Compound, Space group, System, Theory, Result
CdHg5S2Se4, P1, -, HSE06 hybrid DFT, computed minimum direct energy gap 0.252 eV
Mg2STe, P3m1, under an applied pressure of 2 GPa, HSE06 hybrid DFT, computed minimum direct energy gap 2.449 eV
CdZnIn4O8, R3m, "ε_biax = +1.6% in the (0001) plane, all other strains zero", HSE06 hybrid DFT, computed minimum direct energy gap 1.981 eV; average of the two in-plane principal stresses (tension taken as positive) 5.467 GPa
Cs3FBr2, P-3m1, -, DFT (PBEsol), computed minimum direct energy gap 4.384 eV
Mg3HgS4, Cmmm, -, HSE06 hybrid DFT, computed minimum direct energy gap 1.153 eV
B3P2Sb, Imm2, uniaxial strain ε = +2.4% along [100], PBEsol+D3(BJ), computed minimum direct energy gap 0.774 eV
YIn2AlN4, Cmmm, -, HSE12s, computed minimum direct energy gap 1.653 eV
BeCN2, I-4m2, -, DFT (PBEsol), computed minimum direct energy gap 3.974 eV